Calculated properties

[LDA] Bi2 Ga1 Hf3 Zr3 (P-62m, #189) (remark: doubtful: it includes the strain energy of another functional's geometry): enthalpy of mixing ΔH_mix from the P-62m end members Hf6GaBi2 and Zr6GaBi2 = -40.67 meV per atom